Computed values

| Crystal | Space group | Functional | m_e* [m_0] |
|---|---|---|---|
| Ce5Ta2O12 | C2/m | r2SCAN+U | 3.50 |